Calculated properties

ordered ZnSe0.25S0.5Te0.25 (Cm) by DFT-LDA (remark: doubtful: it includes the strain energy of another functional's geometry) => formation energy -0.64 eV/atom
Zn2Sn3Mg3O8 (P4mm) by MACE-MPA-0 (machine-learned potential) => formation energy -1.76 eV/atom
B19 CdAu by PBEsol+D3(BJ) => formation energy -0.19 eV/atom [expt.: CdAu (phase not stated): formation enthalpy -9.28 kcal/mol (298.15 K)]
LuCsSeTe (R3m) by PET-MAD-S 1.6 (machine-learned potential) => formation energy -1.75 eV/atom